Computed values

HSE06 gives Au3Sn2Sb2(110) surface (C2/m, no. 12) (4.0 Å thick film) a vacuum work function of 4.35 eV.
r²SCAN gives InGa3Al2P6 (C2, no. 5) a theoretical smallest direct gap of 1.920 eV.
rVV10 predicts that Te_Se (next to 2 Ir and 1 Ni) in IrNiSe4 (C2/m, no. 12) (1 out of 24) has a N(E) within ~0.4 eV of EF of 0.522 states/eV per atom.
r²SCAN predicts that Ta5WMo6 (Immm) has an a-axis lattice constant of 4.531 Å, a b of 6.410 Å, a cell parameter along the c axis of 13.61 Å, a mass per unit volume of 13.98 g/cm3, a mean nearest-neighbour distance of 2.764 Å and a closest atom–atom distance of 2.756 Å.